[r²SCAN + SOC] Ba3Ge2N2 (space group P21/m) (remark: The undoped crystal's own electrons and holes change the coefficient by 10 μV/K or more up to 10²¹ per cm³ at 300 K, up to 10²¹ at 600 K and up to 10²¹ at 900 K, and the second set's often at heavier doping and lower temperature too. Those values, of which some even have their sign reversed, hang on the overlap, and on giving electrons and holes the same relaxation time. r2SCAN can close a real gap. HSE06 gives these bands no gap): number density of carriers of each sign without doping at room temperature = 3.3e+21 cm⁻³, number density of carriers of each sign without doping at 600 K = 3.3e+21 cm⁻³, number density of carriers of each sign without doping at 900 K = 3.3e+21 cm⁻³
[HSE06 + SOC] tetragonal Ag2CuPTe4 (space group No. 82): number density of carriers of each sign without doping at room temperature = 5e+15 cm⁻³, number density of carriers of each sign without doping at 600 K = 7e+17 cm⁻³, number density of carriers of each sign without doping at 900 K = 5.6e+18 cm⁻³
[HSE06 + SOC] tetragonal Ag2BeSnSe4 (space group No. 121): number density of carriers of each sign without doping at 600 K = 2.8e+16 cm⁻³, number density of carriers of each sign without doping at 900 K = 6.1e+17 cm⁻³
[r²SCAN + SOC] monoclinic TeSe2 (space group No. 4) (remark: The undoped crystal's own electrons and holes change the coefficient by 10 μV/K or more up to 10¹⁸ per cm³ at 900 K, and the second set's often at heavier doping and lower temperature too. Those values hang on the gap, and on giving electrons and holes the same relaxation time. r2SCAN usually makes a gap too narrow. HSE06 gives these bands a gap of 1.25 eV): number density of carriers of each sign without doping at 600 K = 1.7e+16 cm⁻³, number density of carriers of each sign without doping at 900 K = 6.4e+17 cm⁻³
[r²SCAN + SOC] HgCd5O6 (space group C2/m) (remark: The undoped crystal's own electrons and holes change the coefficient by 10 μV/K or more up to 10²¹ per cm³ at 300 K, up to 10²¹ at 600 K and up to 10²¹ at 900 K, and the second set's often at heavier doping and lower temperature too. Those values hang on the overlap, and on giving electrons and holes the same relaxation time. r2SCAN can close a real gap): number density of carriers of each sign without doping at room temperature = 9.6e+19 cm⁻³, number density of carriers of each sign without doping at 600 K = 1.3e+20 cm⁻³, number density of carriers of each sign without doping at 900 K = 1.7e+20 cm⁻³
[HSE06 + SOC] tetragonal Ca2As (space group No. 139): number density of carriers of each sign without doping at room temperature = 5.9e+16 cm⁻³, number density of carriers of each sign without doping at 600 K = 6.3e+18 cm⁻³, number density of carriers of each sign without doping at 900 K = 3.5e+19 cm⁻³
[HSE06 + SOC] tetragonal Ag6SiO4(SeO4) (space group No. 141): number density of carriers of each sign without doping at 600 K = 2.4e+16 cm⁻³, number density of carriers of each sign without doping at 900 K = 6.5e+17 cm⁻³
[HSE06 + SOC] tetragonal Zr3Ni4Bi2Sb2 (space group No. 121): number density of carriers of each sign without doping at room temperature = 2.9e+14 cm⁻³, number density of carriers of each sign without doping at 600 K = 2.9e+17 cm⁻³, number density of carriers of each sign without doping at 900 K = 4e+18 cm⁻³
[HSE06 + SOC] monoclinic CuAuS4 (space group No. 13): number density of carriers of each sign without doping at 600 K = 7.5e+16 cm⁻³, number density of carriers of each sign without doping at 900 K = 1.8e+18 cm⁻³
[r²SCAN + SOC] monoclinic La2Bi4O9 (space group No. 5): number density of carriers of each sign without doping at 900 K = 3e+15 cm⁻³
[HSE06 + SOC] monoclinic Cu2ZnIn2S5 (space group No. 8): number density of carriers of each sign without doping at 600 K = 3.3e+14 cm⁻³, number density of carriers of each sign without doping at 900 K = 2.6e+16 cm⁻³
[HSE06 + SOC] hexagonal YZnGe (space group No. 194): number density of carriers of each sign without doping at room temperature = 1.1e+21 cm⁻³, number density of carriers of each sign without doping at 600 K = 1.2e+21 cm⁻³, number density of carriers of each sign without doping at 900 K = 1.2e+21 cm⁻³
[HSE06 + SOC] monoclinic SrAg2GeSe2S2 (space group No. 5): number density of carriers of each sign without doping at 600 K = 3.7e+14 cm⁻³, number density of carriers of each sign without doping at 900 K = 2.7e+16 cm⁻³
[HSE06 + SOC] Ta2NiSe7 (space group C2/m): number density of carriers of each sign without doping at room temperature = 2e+20 cm⁻³, number density of carriers of each sign without doping at 600 K = 2.2e+20 cm⁻³, number density of carriers of each sign without doping at 900 K = 2.7e+20 cm⁻³
[r²SCAN + SOC] monoclinic Cu2CdSiSe2S2 (space group No. 5) (remark: The undoped crystal's own electrons and holes change the coefficient by 10 μV/K or more up to 10¹⁸ per cm³ at 900 K, and the second set's often at heavier doping and lower temperature too. Those values hang on the gap, and on giving electrons and holes the same relaxation time. r2SCAN usually makes a gap too narrow. HSE06 gives these bands a gap of 1.85 eV): number density of carriers of each sign without doping at 600 K = 1.2e+15 cm⁻³, number density of carriers of each sign without doping at 900 K = 8.4e+16 cm⁻³
[r²SCAN + SOC] AgTiF5 (space group Immm): number density of carriers of each sign without doping at 900 K = 2.2e+16 cm⁻³
[HSE06 + SOC] triclinic GaSe2 (space group No. 1): number density of carriers of each sign without doping at 900 K = 7.3e+15 cm⁻³
[r²SCAN + SOC] monoclinic Ag(C4H4N2)(NO2) (space group No. 15): number density of carriers of each sign without doping at 900 K = 1.5e+16 cm⁻³
[HSE06 + SOC] monoclinic SrSnSe2 (space group No. 8): number density of carriers of each sign without doping at room temperature = 2.9e+13 cm⁻³, number density of carriers of each sign without doping at 600 K = 3.2e+16 cm⁻³, number density of carriers of each sign without doping at 900 K = 4.8e+17 cm⁻³
[HSE06 + SOC] HgZnTe2 (space group Pmn21): number density of carriers of each sign without doping at 600 K = 7e+15 cm⁻³, number density of carriers of each sign without doping at 900 K = 1.4e+17 cm⁻³
[r²SCAN + SOC] Ag2Sc2TiS6 (space group P-31m) (remark: The undoped crystal's own electrons and holes change the coefficient by 10 μV/K or more up to 10¹⁸ per cm³ at 600 K and up to 10¹⁹ at 900 K, and the second set's often at heavier doping and lower temperature too. Those values hang on the gap, and on giving electrons and holes the same relaxation time. r2SCAN usually makes a gap too narrow. HSE06 gives these bands a gap of 1.23 eV): number density of carriers of each sign without doping at 600 K = 2.1e+17 cm⁻³, number density of carriers of each sign without doping at 900 K = 4.4e+18 cm⁻³
[r²SCAN + SOC] Zn3N2 (space group Ia-3) (remark: The undoped crystal's own electrons and holes change the coefficient by 10 μV/K or more up to 10¹⁹ per cm³ at 300 K, up to 10²⁰ at 600 K and up to 10²⁰ at 900 K, and the second set's often at heavier doping and lower temperature too. Those values, of which some even have their sign reversed, hang on the gap, and on giving electrons and holes the same relaxation time. r2SCAN usually makes a gap too narrow. HSE06 gives these bands a gap of 0.93 eV): number density of carriers of each sign without doping at room temperature = 2.8e+17 cm⁻³, number density of carriers of each sign without doping at 600 K = 2.8e+18 cm⁻³, number density of carriers of each sign without doping at 900 K = 8.9e+18 cm⁻³
[HSE06 + SOC] monoclinic Ag2CdGeTe3Se (space group No. 8): number density of carriers of each sign without doping at room temperature = 1.4e+14 cm⁻³, number density of carriers of each sign without doping at 600 K = 6.7e+16 cm⁻³, number density of carriers of each sign without doping at 900 K = 8.9e+17 cm⁻³
[r²SCAN + SOC] AgIn2AsTe2 (space group I-4m2) (remark: The undoped crystal's own electrons and holes change the coefficient by 10 μV/K or more up to 10¹⁹ per cm³ at 300 K, up to 10¹⁹ at 600 K and up to 10²⁰ at 900 K, and the second set's often at heavier doping and lower temperature too. Those values, of which some even have their sign reversed, hang on the gap, and on giving electrons and holes the same relaxation time. r2SCAN usually makes a gap too narrow. HSE06 gives these bands a gap of 0.34 eV): number density of carriers of each sign without doping at room temperature = 3.2e+17 cm⁻³, number density of carriers of each sign without doping at 600 K = 2e+18 cm⁻³, number density of carriers of each sign without doping at 900 K = 6e+18 cm⁻³
[r²SCAN + SOC] orthorhombic NbFeP (space group No. 62) (remark: The undoped crystal's own electrons and holes change the coefficient by 10 μV/K or more up to 10²¹ per cm³ at 300 K, up to 10²¹ at 600 K and up to 10²¹ at 900 K, and the second set's often at heavier doping and lower temperature too. Those values, of which some even have their sign reversed, hang on the overlap, and on giving electrons and holes the same relaxation time. r2SCAN can close a real gap): number density of carriers of each sign without doping at room temperature = 1.1e+21 cm⁻³, number density of carriers of each sign without doping at 600 K = 1.3e+21 cm⁻³, number density of carriers of each sign without doping at 900 K = 1.6e+21 cm⁻³
[HSE06 + SOC] triclinic Ge8Se7S (space group No. 2): number density of carriers of each sign without doping at 900 K = 2.9e+16 cm⁻³
[r²SCAN + SOC] orthorhombic Sn4Te3Se (space group No. 65) (remark: The undoped crystal's own electrons and holes change the coefficient by 10 μV/K or more up to 10¹⁹ per cm³ at 300 K, up to 10¹⁹ at 600 K and up to 10²⁰ at 900 K, and the second set's often at heavier doping and lower temperature too. Those values, of which some even have their sign reversed, hang on the overlap, and on giving electrons and holes the same relaxation time. r2SCAN can close a real gap. HSE06 gives these bands no gap): number density of carriers of each sign without doping at room temperature = 4.4e+18 cm⁻³, number density of carriers of each sign without doping at 600 K = 1.3e+19 cm⁻³, number density of carriers of each sign without doping at 900 K = 3.3e+19 cm⁻³
[HSE06 + SOC] monoclinic Cu2ZnSnTeSe3 (space group No. 8): number density of carriers of each sign without doping at room temperature = 2.4e+14 cm⁻³, number density of carriers of each sign without doping at 600 K = 1.1e+17 cm⁻³, number density of carriers of each sign without doping at 900 K = 1.4e+18 cm⁻³
[r²SCAN + SOC] tetragonal HoBi2O4Cl (space group No. 123): number density of carriers of each sign without doping at 900 K = 1.8e+15 cm⁻³
[r²SCAN + SOC] orthorhombic antiperovskite Ba3GeO (remark: The undoped crystal's own electrons and holes change the coefficient by 10 μV/K or more up to 10¹⁹ per cm³ at 600 K and up to 10²⁰ at 900 K, and the second set's often at heavier doping and lower temperature too. Those values hang on the gap, and on giving electrons and holes the same relaxation time. r2SCAN usually makes a gap too narrow. HSE06 gives these bands a gap of 0.57 eV): number density of carriers of each sign without doping at room temperature = 4e+15 cm⁻³, number density of carriers of each sign without doping at 600 K = 1e+18 cm⁻³, number density of carriers of each sign without doping at 900 K = 9.5e+18 cm⁻³
[r²SCAN + SOC] titanium aluminium carbide 312 MAX phase (remark: The undoped crystal's own electrons and holes change the coefficient by 10 μV/K or more up to 10²¹ per cm³ at 300 K, up to 10²¹ at 600 K and up to 10²¹ at 900 K, and the second set's often at heavier doping and lower temperature too. Those values hang on the overlap, and on giving electrons and holes the same relaxation time. r2SCAN can close a real gap. HSE06 gives these bands no gap): number density of carriers of each sign without doping at room temperature = 7.9e+21 cm⁻³, number density of carriers of each sign without doping at 600 K = 7.9e+21 cm⁻³, number density of carriers of each sign without doping at 900 K = 8e+21 cm⁻³
[HSE06 + SOC] monoclinic Hf2TiPd4As4 (space group No. 6): number density of carriers of each sign without doping at room temperature = 1.1e+20 cm⁻³, number density of carriers of each sign without doping at 600 K = 1.7e+20 cm⁻³, number density of carriers of each sign without doping at 900 K = 2.5e+20 cm⁻³